First-principles data

Within r2SCAN molecular dynamics, one impact of a neutral 25 eV Ar atom on (2×1)-reconstructed silicon (100) surface with one fluorine atom bonded to each dimer atom (incident along the normal, aimed at a point 0.1 Å from the highest atom, which is F, on a line that passes 0.11 Å from F 1.5 Å above the top and 0.60 Å from Si at the top, slab at 0 K) (remark: not checked against measurements; one trajectory, not a mean) is found to have a kinetic energy of the reflected Ar of 1.18 eV, a share of its energy that the reflected Ar keeps of 4.7 %, an exit angle of the reflected Ar (from the normal) of 35 degrees and a scattering angle of the reflected Ar (from its incident direction) of 145 degrees.